Computed values

Calculations on a Si atom occupying a Ti lattice site (SiTi) in TiAl₃ [I4/mmm, no. 139] with optB86b-vdW on r2SCAN geometries (remark: not checked against measurements) yield a solution energy of Si relative to bulk Si and bulk Ti of 2.81 eV.